Crystal; Symmetry; System; Theory; Remark; Result
Pb2TiHfO6 (lead titanium hafnium oxide); Pmm2; V_{O}[0] defect (site 4 of 5), periodic cell with 30 atoms; PBE; -; "calculated largest energy gap near the Fermi level 1.387 eV; calculated E_LUMO − E_HOMO 0.711 eV"
MgCaO2 (magnesium calcium oxide); R-3m; (10-10) facet, 3.7 Å thin film; PBEsol; -; E_vac − E_CBM 1.91 eV
Sn2GeSi; P3m1; neutral Sn vacancy (next to 4 Sn), 32-atom cell; PBE; -; electronic DOS in a window of about ±0.4 eV centered on the Fermi energy 0.252 states/eV per atom
GaAl2As3 (gallium aluminum arsenide); P3m1; V_{Ga}[0] defect, +1% equibiaxial strain in (0001) ∥ cubic {111}, supercell size: 54 atoms; HSE06; doubtful; "calculated largest energy gap near the Fermi level 1.038 eV; total spin magnetic moment of the cell 3 μB"
ZnHgSeTe; R3m; -; PET-OMAD-S (machine-learned potential); without LO-TO splitting; top zone-centre optical mode 175 cm-1
NiTi2; Fm-3m; (111) surface, 6.7 Å film; PBEsol; -; electronic DOS in a window of about ±0.2 eV centered on the Fermi energy 2.033 states/eV per atom
Pt; Fm-3m; neutral H interstitial, 27-atom cell, from the pure elements; r2SCAN; -; formation enthalpy 0.71 eV
intermetallic OsRhAl2; Fm-3m; (110) facet, 4.2 Å thin film; PBEsol; -; work function φ 4.91 eV
InGaAlAs3 (indium gallium aluminum arsenide); P3m1; (11-20) facet, 6.2 Å thin film; PBEsol; -; E_vac − E_CBM 4.85 eV
GeSi3; P2_1/m; (010) facet, H-passivated thin film, t = 7.8 Å; RPBE; -; calculated energy gap 1.72 eV
In3P2As; P3m1; V_{As}[0] defect, 24-atom host supercell, chemical potentials taken from the elemental phases; PBE; doubtful; formation enthalpy 2.24 eV
Nb5Se4 (niobium selenide); I4/m; V_{Nb}[0] defect (12-fold site), 27-site supercell, μ_Se at the Se-rich limit; MACE-MPA-0 (machine-learned potential); -; formation enthalpy 0.82 eV
Ta3NbAs3P; C2; W substituting for Nb, 1 in 4; PET-OMAD-S+D3(BJ) (machine-learned potential); -; substitution energy E_sub 1.47 eV
Ga4Al4N4AsP3; R3m; -; AM05; doubtful: it includes the strain energy of another functional's geometry; excess enthalpy over a mechanical mixture of R3m GaAlNP and R3m GaAlNAs 3.308 meV/atom
HfTiTa2Si8 (hafnium titanium tantalum silicide); Cm; -; revPBE; -; electronic DOS in a window of about ±0.4 eV centered on the Fermi energy 0.407 states/eV per atom
L10 FeNi; P4/mmm; (110) facet, 8.9 Å thin film; PBE; -; "average nearest-neighbor distance 2.482 Å; geometric slab thickness excluding atomic radii 7.087 Å; minimum atomic pair distance r_min 2.466 Å"